Simulation summary

According to DFT-r2SCAN, an O atom (bonded to 3 In; 2.58 Å from the defect) at an O vacancy holding one H (charge -1; as H on metal; the missing O was bonded to 1 In, 1 Ga and 1 Zn; nearest metals Ga at 1.4 Å, In at 1.7 Å, Zn at 2.2 Å, Zn at 3.3 Å and In at 3.5 Å) in glassy InGaZnO$_{4}$ (remark: such values missed their lab check; a learned potential made the glass; metals trap two of the electrons, and in HSE06 such forms are almost never as stable as charge +1) has a C_Q (e²qQ/h) of ¹⁷O of 5.33 MHz and a η (EFG) of 0.50.